Calculated properties

## Ag$_2$PbSbCl$_8$ (P2/m)
r2SCAN+rVV10 results
calculated band gap: 0.00 eV

## Ba2Cu2PuS5 (C2/m)
HSE06 results
calculated band gap: 0.77 eV

## C8H14ClN3O4S (P21)
HSE06 results
calculated band gap: 4.16 eV

## LiLaPdSn (F-43m)
HSE06 results
calculated band gap: 0.37 eV

## C$_7$H$_{14}$ClN$_{10}$NdO$_6$ (P$\bar{1}$)
HSE06 results
remark: 4f levels left out
calculated band gap: 5.33 eV

## CuAsTeO6 (P-31c)
r2SCAN+U results
calculated band gap: 0.00 eV

## Tl$_3$USb$_3$S$_8$ (R$\bar{3}$m)
r2SCAN+rVV10 results
calculated band gap: 0.40 eV

## Ag$_5$PSe$_4$Br$_2$ (Amm2)
HSE06 results
calculated band gap: 1.85 eV

## CaBi2O4 (Fdd2)
r2SCAN results
calculated band gap: 1.76 eV

## MnNbF$_6$ (Fm$\bar{3}$m)
HSE06 results
calculated band gap: 2.26 eV

## YHfSbO$_6$ (P$\bar{3}$1c)
HSE06 results
calculated band gap: 5.49 eV

## ordered Mg$_{0.8}$Zn$_{0.2}$In (P$\bar{1}$)
r2SCAN results
calculated band gap: 0.00 eV

## RbK2H3 (P-3m1)
HSE06 results
calculated band gap: 4.23 eV

## RbCuScSe$_3$ (P2$_1$/m)
HSE06 results
calculated band gap: 0.00 eV

## Tl3ScS3 (P21/m)
HSE06 results
calculated band gap: 1.17 eV

## RbK2UBr6 (R3)
HSE06 results
calculated band gap: 3.11 eV

## Rb$_6$Cl$_5$F (C2/m)
HSE06 results
calculated band gap: 6.31 eV

## rhombohedral NaN$_3$
HSE06 results
calculated band gap: 5.35 eV

## TcH$_6$F$_{12}$ (R$\bar{3}$)
HSE06 results
calculated band gap: 2.03 eV

## Mg$_3$Rh$_3$CuZn$_2$ (P$\bar{6}$2m)
r2SCAN results
calculated band gap: 0.00 eV

## C$_5$H$_9$ClN$_6$O$_2$ (P2$_1$)
HSE06 results
calculated band gap: 3.79 eV

## CaYIO$_6$ (P$\bar{3}$1c)
r2SCAN results
calculated band gap: 3.48 eV

## Ca4YbO(BO3)3 (Cm)
HSE06 results
calculated band gap: 4.68 eV

## ordered ZrBr$_{1.5}$Cl$_{1.5}$ (Pm)
HSE06 results
calculated band gap: 0.94 eV